Cu2CdSiSe2Te2 [Fmm2, #42] by r2SCAN -> formation energy -0.33 eV/atom
BaCuSnSb [Cmcm, #63] by r²SCAN+rVV10 (remark: doubtful: it includes the strain energy of another functional's geometry) -> formation energy -0.60 eV/atom
Ti4Co5Cu [P4/mmm, #123] by PET-OMat-S (machine-learned potential) -> formation energy -0.32 eV/atom
Nb4W2Mo3 [P-3m1, #164] by MACE-MPA-0 (machine-learned potential) -> formation energy -0.08 eV/atom